Simulation summary

| formula | space group | system | theory | remark | result |
|---|---|---|---|---|---|
| MgTe | Fm-3m | (001) surface plane, d_slab = 14.9 Å | TPSS | - | electron affinity (EA) 4.26 eV |
| Heusler LiPd2Ge | Fm-3m | - | PET-MAD-S 1.6 (machine-learned potential) | - | heat of formation -0.59 eV atom⁻¹ |
| CsRbO6Cl2 | R3m | - | PBE+D3 | doubtful: it relaxed to a cell whose proportions differ from the given one's by over 8% | elastic stiffness constant C33 26.68 GPa; elastic stiffness constant C44 10.79 GPa; maximum zone-centre vibrational frequency of the computational cell 893.4 cm⁻¹; enthalpy of mixing ΔH_mix from the R3m end members RbO3Cl and CsO3Cl 5.041 meV/atom; Poisson's ratio νH in the Hill approximation 0.288; polycrystalline longitudinal sound velocity 3.287 km/s |
| PdPt3S4 | Fmmm | neutral Pd-on-Pt antisite (site 2 of 2), 24-atom cell, from the pure elements | LDA | doubtful: it includes the strain energy of another functional's geometry | formation energy E_f -0.01 eV |